## ZrCu2Zn3 [P6/mmm]
r²SCAN results
shortest Zn–Zn bond length: 2.47 angstrom
distance between the nearest copper and zinc atoms: 2.50 angstrom
distance between the nearest zirconium and copper atoms: 2.86 angstrom

## GaBi (gallium bismide) [Fm-3m]
r2SCAN+rVV10 results
distance between the nearest gallium and bismuth atoms: 2.95 angstrom

## K2Sr(SeO4)2 [R-3m]
r²SCAN results
distance between the nearest selenium and oxygen atoms: 1.64 angstrom
distance between the nearest strontium and oxygen atoms: 2.62 angstrom
distance between the nearest potassium and oxygen atoms: 2.63 angstrom

## FrRbTiSe3 [C2/m]
r2SCAN+rVV10 results
distance between the nearest titanium and selenium atoms: 2.32 angstrom
distance between the nearest rubidium and selenium atoms: 3.42 angstrom
distance between the nearest francium and selenium atoms: 3.67 angstrom

## Nb12IrPt3 [Pmmm]
r²SCAN results
shortest Nb–Nb bond length: 2.56 angstrom
distance between the nearest niobium and iridium atoms: 2.86 angstrom
distance between the nearest niobium and platinum atoms: 2.88 angstrom

## Li3NiOF3 [P4/mmm]
r2SCAN+U results
distance between the nearest lithium and fluorine atoms: 1.96 angstrom
distance between the nearest nickel and oxygen atoms: 2.03 angstrom

## InGaCr2O6 [R3]
r2SCAN+U results
distance between the nearest gallium and oxygen atoms: 1.95 angstrom
distance between the nearest chromium and oxygen atoms: 1.97 angstrom
distance between the nearest indium and oxygen atoms: 2.08 angstrom

## CaNiRhP2 [I4/mmm]
r²SCAN results
distance between the nearest nickel and phosphorus atoms: 2.25 angstrom
distance between the nearest rhodium and phosphorus atoms: 2.44 angstrom
distance between the nearest calcium and phosphorus atoms: 3.00 angstrom

## MnHP2O7 (manganese(III) hydrogen diphosphate) [P21/c]
r2SCAN+U results
distance between the nearest hydrogen and oxygen atoms: 1.01 angstrom
distance between the nearest phosphorus and oxygen atoms: 1.51 angstrom
distance between the nearest manganese and oxygen atoms: 1.89 angstrom

## Mg5TaIr6 [Immm]
r²SCAN results
distance between the nearest tantalum and iridium atoms: 2.65 angstrom
distance between the nearest magnesium and iridium atoms: 2.67 angstrom

## Ba8Pt3Cu [R-3m]
r2SCAN+rVV10 results
distance between the nearest barium and platinum atoms: 3.10 angstrom
distance between the nearest barium and copper atoms: 3.20 angstrom

## Ba4SrCa3 [Pmn21]
r²SCAN results
shortest Ca–Ca bond length: 4.15 angstrom
distance between the nearest barium and calcium atoms: 4.16 angstrom
shortest Ba–Ba bond length: 4.18 angstrom
distance between the nearest strontium and calcium atoms: 4.19 angstrom

## NiPd2Ga8 [C2/m]
r²SCAN results
distance between the nearest nickel and gallium atoms: 2.34 angstrom
distance between the nearest palladium and gallium atoms: 2.54 angstrom

## AgCu3O2 [R-3m]
r²SCAN results
distance between the nearest copper and oxygen atoms: 1.82 angstrom
distance between the nearest silver and oxygen atoms: 2.24 angstrom

## huntite-type YSc3(BO3)4
r²SCAN results
distance between the nearest boron and oxygen atoms: 1.37 angstrom
distance between the nearest scandium and oxygen atoms: 2.08 angstrom
distance between the nearest yttrium and oxygen atoms: 2.37 angstrom

## Re2O4Cl5 [P-1]
r2SCAN+rVV10 results
distance between the nearest rhenium and oxygen atoms: 1.66 angstrom
distance between the nearest rhenium and chlorine atoms: 2.20 angstrom

## Ho3Co11B4 [P6/mmm]
r²SCAN results
distance between the nearest cobalt and boron atoms: 2.03 angstrom
shortest Co–Co bond length: 2.41 angstrom
distance between the nearest holmium and cobalt atoms: 2.87 angstrom

## kagome LuV6Sn6
r²SCAN results
shortest V–V bond length: 2.73 angstrom
distance between the nearest vanadium and tin atoms: 2.77 angstrom
distance between the nearest lutetium and tin atoms: 3.01 angstrom

## MnGe (manganese monogermanide) [C2/m]
r²SCAN results
distance between the nearest manganese and germanium atoms: 2.51 angstrom

## Rh2ZrAl [P4/mmm]
r²SCAN results
distance between the nearest rhodium and aluminum atoms: 2.60 angstrom
distance between the nearest rhodium and zirconium atoms: 2.85 angstrom

## Rb2NaNbSe4 [Fddd]
r2SCAN+rVV10 results
distance between the nearest niobium and selenium atoms: 2.41 angstrom
distance between the nearest sodium and selenium atoms: 2.84 angstrom
distance between the nearest rubidium and selenium atoms: 3.50 angstrom

## CoNiPt2 [Pmmm]
r²SCAN results
distance between the nearest cobalt and platinum atoms: 2.64 angstrom
distance between the nearest nickel and platinum atoms: 2.64 angstrom

## C20H14O2 [P-1]
r2SCAN+rVV10 results
distance between the nearest hydrogen and oxygen atoms: 0.99 angstrom
distance between the nearest carbon and hydrogen atoms: 1.08 angstrom
shortest C–C bond length: 1.36 angstrom

## Ta5Cr4Mn [P4/mmm]
r²SCAN results
distance between the nearest tantalum and manganese atoms: 2.65 angstrom
distance between the nearest tantalum and chromium atoms: 2.67 angstrom

## Sr2Pd6GaP [R-3m]
r²SCAN results
distance between the nearest palladium and phosphorus atoms: 2.31 angstrom
distance between the nearest palladium and gallium atoms: 2.49 angstrom
distance between the nearest strontium and palladium atoms: 3.29 angstrom

## VPd12Cu3 [P4/mmm]
r²SCAN results
distance between the nearest palladium and copper atoms: 2.71 angstrom
shortest Pd–Pd bond length: 2.71 angstrom
distance between the nearest vanadium and palladium atoms: 2.72 angstrom

## anapaite (Ca2Fe(PO4)2·4H2O)
r2SCAN+U results
distance between the nearest hydrogen and oxygen atoms: 0.99 angstrom
distance between the nearest phosphorus and oxygen atoms: 1.53 angstrom
distance between the nearest iron and oxygen atoms: 2.03 angstrom
distance between the nearest calcium and oxygen atoms: 2.31 angstrom

## TlCr2Se4 [P2/m]
r2SCAN+rVV10 results
distance between the nearest chromium and selenium atoms: 2.51 angstrom
distance between the nearest thallium and selenium atoms: 3.19 angstrom

## Ca8AgAu2 [Cm]
r²SCAN results
distance between the nearest calcium and gold atoms: 3.00 angstrom
distance between the nearest calcium and silver atoms: 3.18 angstrom

## EuIn2As2 [P63/mmc]
r2SCAN+rVV10 results
distance between the nearest indium and arsenic atoms: 2.71 angstrom
distance between the nearest europium and arsenic atoms: 3.07 angstrom

## Sr2AgSn6 [Amm2]
r²SCAN results
distance between the nearest silver and tin atoms: 2.69 angstrom
shortest Sn–Sn bond length: 2.85 angstrom
distance between the nearest strontium and tin atoms: 3.41 angstrom

## La3PtGa3 [C2/m]
r²SCAN results
distance between the nearest platinum and gallium atoms: 2.58 angstrom
shortest Ga–Ga bond length: 2.59 angstrom
distance between the nearest lanthanum and platinum atoms: 3.16 angstrom
distance between the nearest lanthanum and gallium atoms: 3.18 angstrom